Ru-site Rh in RuSSe (space group P2$_1$3, No. 198) was studied in the study of a defect (r²SCAN, against HSE06's band edges), where its ΔH$_f$ of the defect at E$_F$ = E$_{VBM}$ + E$_g$/2 in its most favorable growth limit equals -0.70 eV. CS$_2$Sc$_4$ (space group Cmmm, No. 65) was studied in r²SCAN+rVV10, where its density equals 3.33 g cm⁻³, its energy relative to competing phases equals 45 meV per atom, its E$_{coh}$ equals 5.90 eV per atom and its total DOS at the Fermi energy equals 0.43 per eV per atom. ZnIn2SeS3 (space group P2/m) was studied in DFT-HSE06, where its calculated energy band gap equals 2.14 eV. the MnSi$_2$Y (010) surface (space group Cmcm, No. 63) was studied in r²SCAN+rVV10, where its workfunction equals 4.95 eV. AlRh$_7$ (space group Fm$\bar{3}$m, No. 225) was studied in PET-MAD scaled to r²SCAN, in a cluster expansion on structures that the potential relaxed and DFT didn't, where its DFT-scaled disordering temperature from a machine-learning potential's cluster expansion equals 1150 K, its temperature at which the structure becomes fully disordered in a machine-learning potential's cluster expansion, rescaled to DFT equals 1220 K, its degree of antisite disorder at T = 1000 K from an ML-potential cluster expansion rescaled to DFT equals 6.4 % and its E$_{ord}$ (MLIP-CE, scaled to DFT) equals 40 meV per atom. Within DFT-r2SCAN, the Cr$_3$N$_2$ (01$\bar{1}$5) surface (space group R$\bar{3}$c, No. 167) is found to have a specific surface energy of 1.82 J m⁻². Within DFT-r2SCAN, In$_5$Pd$_2$Sc$_4$ (space group P2/m, No. 10) is found to have a bulk modulus B$_0$ of 79 GPa. Within DFT-HSE06, Ca$_2$S$_5$Sb$_2$ (space group P2$_1$/c, No. 14) is found to have a calculated smallest valence-to-conduction band separation at the same k-point of 2.14 eV. Within DFT-r2SCAN, scheelite-type AsO$_4$Y is found to have a formation energy from the elements of -2.61 eV per atom. Within DFT-PBEsol, the (001) surface of Sr16MoSi7O32 (space group P1) (remark: perhaps lowered by a distortion) is found to have a specific surface energy of 0.84 J m⁻². TlBiS2 (space group R-3m) was studied in a fit to the RPA's screening (on r²SCAN's bands), where its screening parameter μ equals 1.20 Å⁻¹. Experiment gives AgAsSe2 (rocksalt (B1), Fm-3m) a band gap of 0.9 eV. AgAsSe$_2$ (space group P$\bar{1}$, No. 2) (treated as non-magnetic) was studied in r²SCANh, where its calculated smallest valence-to-conduction band separation at the same k-point equals 0.85 eV and its density equals 6.24 g cm⁻³. thortveitite-type O$_7$Si$_2$Y$_2$ was studied in DD-r²SCANH with spin-orbit coupling, where its calculated energy band gap equals 8.32 eV. Within DFT-r2SCAN, the (010) surface of ZnWO4 (space group P2/c) is found to have an adsorption energy E$_{ads}$ of H$_2$O on a surface metal or metalloid cation of -0.78 eV, an adsorption energy E$_{ads}$ of CO on a surface metal or metalloid cation of -0.30 eV and an E$_{ads}$(CO) − E$_{ads}$(H$_2$O) on a metal or metalloid ion of 0.48 eV. Within r²SCAN+rVV10, a neutral missing As atom in AsBiSe$_2$Te (space group R3m, No. 160) (As-rich limit) is found to have a formation energy E$_f$ of 1.39 eV. In$_{31}$P$_{32}$W (space group P$\bar{4}$3m, No. 215) was studied in r²SCAN+rVV10, where its largest site-resolved magnetic moment equals 0.45 Bohr magnetons, its magnetisation μ$_{0M}$ equals 0.00 T and its FM stabilisation energy against the most favourable competing order equals -2 meV per magnetic atom. Ga2Si2O7 (space group P21/c) was studied in DFT-r2SCAN, where its formation energy from the elements equals -2.56 eV per atom. Within r²SCAN+rVV10, CaGeN (space group P4/nmm, No. 129) is found to have an atomic volume of 15.7 Å3/atom. BiRuO5 (space group P1) was studied in DFT-HSE06, where its calculated energy band gap equals 1.13 eV. Within r²SCAN+rVV10, Ba$_3$O$_7$Ta$_2$ (space group I4/mmm, No. 139) is found to have an atomic volume of 14.9 Å3/atom. Within r²SCAN+rVV10, a neutral Sc vacancy in ScSb3Te6 (space group R-3m) (Sc-rich) is found to have a formation energy E$_f$ of 4.57 eV. Within DFT-r2SCAN, NiRh$_3$Sr$_2$ (space group R$\bar{3}$m, No. 166) is found to have a modulus of elasticity in shear of 38 GPa and an elastic modulus of 102 GPa. Within DFT-HSE06, GaNdSb$_2$ (space group I$\bar{4}$2d, No. 122) (remark: 4f moments left out) is found to have a magnetic moment per atom of 0.00 μ_B/atom. Pb3As2Te2S4 (space group R-3m) was studied in r²SCAN+rVV10, where its density equals 6.72 g cm⁻³, its energy relative to competing phases equals 37 meV per atom and its E$_{coh}$ equals 3.34 eV per atom.